Task: estimate the r²SCAN result for the 237Np Mössbauer spectrum of tetragonal Rb2AuNpO6 (I4/mmm).
Answer: Np isomer shift relative to NpAl2 -75 mm/s, Np quadrupole coupling constant 165.98 mm/s, principal EFG component Vzz at the Np site 84.8 ×10²¹ V/m² and ηQ(Np) 0.00

Q: What does r²SCAN give for monoclinic ordered Ba0.5Sr1.5NH (Cm)?
A: The average atomic basin volume of barium from Bader analysis is 28.3 Å3, the average atomic basin volume of strontium from Bader analysis is 20.3 Å3, the average atomic basin volume of nitrogen from Bader analysis is 21.3 Å3 and the average atomic basin volume of hydrogen from Bader analysis is 17.1 Å3.

Task: estimate the r²SCAN+U+rVV10 result for monoclinic In3TiBr6 (P21/c).
Answer: occupation n_5s per In atom 1.9, occupied In 5s band center relative to the valence band maximum -2.76 eV, occupation n_5p per In atom 0.9, occupation n_3d per Ti atom 2.5, occupied Ti 3d band center relative to the valence band maximum -2.39 eV and occupation n_4p per Br atom 5.4

Q: What does HSE give for trigonal IrTlPbH6 (P3m1)?
A: The calculated smallest valence-to-conduction band separation at the same k-point is 2.88 eV, the calculated E_gap with SO coupling is 2.55 eV and the calculated minimum vertical band gap in the presence of SOC is 2.67 eV.